{"compound": "SrLaAs2O8", "space_group": "I-4", "system": "Sn substituting for As (site 1 of 2), 1 in 4", "method": "r²SCAN", "substitutional energy [eV]": 2.62}
{"compound": "zeta′-Au₅Sn", "system": "Ta_Au center (next to 10 Au and 2 Sn), 1 in 20", "method": "r²SCAN+rVV10", "remark": "doubtful: it includes the strain energy of another functional's geometry", "substitutional energy [eV]": 0.52}
{"compound": "hexagonal GaTe", "space_group": "P63/mmc", "system": "Au substituting for Te, 1 in 16", "method": "TM", "remark": "doubtful: it includes the strain energy of another functional's geometry", "substitutional energy [eV]": 2.01}
{"compound": "half-Heusler TiPtGe", "space_group": "F-43m", "system": "Y substituting for Pt, 1 in 8", "method": "WC", "remark": "doubtful: it includes the strain energy of another functional's geometry", "substitutional energy [eV]": 6.15}
{"compound": "Zr₅SnGe₂", "space_group": "Fmmm", "system": "Zn_Sn center, 1 in 4", "method": "r²SCAN+SOC", "substitutional energy [eV]": 1.63}
{"compound": "HfPt2NiSi4", "space_group": "Pm", "system": "Ge substituting for Si (next to 2 Ni), 1 in 16", "method": "vdW-DF2", "remark": "doubtful: it includes the strain energy of another functional's geometry", "substitutional energy [eV]": 0.30}
{"compound": "InGa4P2Sb3", "space_group": "Cm", "system": "Sn substituting for Sb (next to 2 Ga and 2 In), 1 in 9", "method": "LDA", "remark": "doubtful: it includes the strain energy of another functional's geometry", "substitutional energy [eV]": 0.42}
{"compound": "InGa₃Al₂N₆", "space_group": "Pmm2", "system": "C_N center (site 2 of 4), 1 in 12", "method": "LDA", "remark": "doubtful: it includes the strain energy of another functional's geometry", "substitutional energy [eV]": 4.33}
{"compound": "Pd₁₃B₂", "space_group": "P1̄", "system": "Pt_Pd center (site 6 of 7), 1 in 26", "method": "SevenNet-0 (machine-learned potential)", "substitutional energy [eV]": -0.05}
{"compound": "LaScBi₂O₆", "space_group": "R3", "system": "Sn_Bi center (site 2 of 2), 1 in 6", "method": "SCAN+rVV10", "remark": "doubtful: it includes the strain energy of another functional's geometry", "substitutional energy [eV]": -0.46}
{"compound": "Sr₂ZnS₃", "space_group": "Pnma", "system": "As_S center (site 2 of 3), 1 in 24", "method": "SevenNet-l3i5 (machine-learned potential)", "substitutional energy [eV]": 2.41}
{"compound": "CaY₂ZrO₆", "space_group": "R3", "system": "La_Y center (site 2 of 2), 1 in 8", "method": "LDA", "substitutional energy [eV]": 0.51}
{"compound": "Zr₂Pd₉Al", "space_group": "P4/mmm", "system": "Sc_Zr center, 1 in 4", "method": "HSE", "substitutional energy [eV]": -0.05}
{"compound": "Ag5SbS4", "space_group": "Cmc21", "system": "Mg substituting for Sb, 1 in 4", "method": "r²SCAN", "substitutional energy [eV]": -1.04}
{"compound": "LiScRhSb", "space_group": "F4̄3m", "system": "Pd_Rh center, 1 in 8", "method": "HSE", "remark": "doubtful: it includes the strain energy of another functional's geometry", "substitutional energy [eV]": 1.41}
{"compound": "ε-InSe", "system": "Mn_In center (site 1 of 2), 1 in 16", "method": "LDA", "remark": "doubtful: it includes the strain energy of another functional's geometry", "substitutional energy [eV]": 1.34}
{"compound": "TiPdAu₆", "space_group": "C2/m", "system": "Cd_Pd center, 1 in 4", "method": "r²SCAN+D3(BJ)", "remark": "doubtful: it includes the strain energy of another functional's geometry", "substitutional energy [eV]": -0.26}
{"compound": "CaRuZn", "space_group": "C2/m", "system": "Hf_Ca center, 1 in 12", "method": "HSE", "remark": "doubtful: the cell isn't fully relaxed", "substitutional energy [eV]": -0.09}
{"compound": "ScTeS", "space_group": "Cmcm", "system": "Br substituting for Te, 1 in 12", "method": "HSE", "substitutional energy [eV]": -1.03}
{"compound": "Ta₂NbVN₄", "space_group": "Pmm2", "system": "O_N center (next to 1 Nb, 3 Ta and 2 V), 1 in 16", "method": "GGA-PBEsol", "substitutional energy [eV]": -0.95}
{"compound": "Zr₅In₂Sn", "space_group": "I4/mcm", "system": "Ge_In center, 1 in 8", "method": "r²SCAN+rVV10", "substitutional energy [eV]": -1.54}
{"compound": "ordered In₁.₅Ga₀.₅O₃", "space_group": "R3̄", "system": "Zn_Ga center (site 2 of 2), 1 in 4", "method": "r²SCAN+D3(BJ)-ATM", "substitutional energy [eV]": 3.28}
{"compound": "V2Pt9Ag", "space_group": "P4/mmm", "system": "Ir substituting for Pt (site 1 of 4), 1 in 18", "method": "r²SCAN", "substitutional energy [eV]": 0.85}
{"compound": "Mg₂Pd₉In", "space_group": "P4/mmm", "system": "Sn_In center, 1 in 4", "method": "HSE", "substitutional energy [eV]": -0.26}
{"compound": "Sc8C3O", "space_group": "R-3m", "system": "W substituting for Sc (next to 3 C), 1 in 16", "method": "r²SCAN+SOC", "remark": "doubtful: it includes the strain energy of another functional's geometry", "substitutional energy [eV]": 0.88}
{"compound": "InGa₂AsSb₂", "space_group": "P3m1", "system": "Se_Sb center (next to 1 Ga and 3 In), 1 in 8", "method": "r²SCAN", "substitutional energy [eV]": -0.62}
{"compound": "Sc₂Hf₂Co₃", "space_group": "R3̄m", "system": "Zr_Sc center, 1 in 8", "method": "HSE", "remark": "doubtful: it includes the strain energy of another functional's geometry", "substitutional energy [eV]": 0.19}
{"compound": "MgGeN₂", "space_group": "I4̄2d", "system": "S_N center, 1 in 20", "method": "revTPSS", "remark": "doubtful: it includes the strain energy of another functional's geometry", "substitutional energy [eV]": 1.92}
{"compound": "W₂MoTe₆", "space_group": "P6̄m2", "system": "Cr_Mo center, 1 in 4", "method": "HSE", "remark": "doubtful: it includes the strain energy of another functional's geometry", "substitutional energy [eV]": 2.01}
{"compound": "Au₂CuSn", "space_group": "R3m", "system": "Li_Au center (10-fold site), 1 in 16", "method": "PET-MAD-S 1.6 (machine-learned potential)", "substitutional energy [eV]": -0.55}
{"compound": "Zn₆SSe₅", "space_group": "Pmm2", "system": "As_Se center (site 2 of 3), 1 in 10", "method": "TM", "remark": "doubtful: it includes the strain energy of another functional's geometry", "substitutional energy [eV]": 2.04}
{"compound": "Zr₅ZnSn₃", "space_group": "P6₃/mcm", "system": "Ga_Zn center, 1 in 4", "method": "r²SCAN+SOC", "remark": "doubtful: it includes the strain energy of another functional's geometry", "substitutional energy [eV]": -0.84}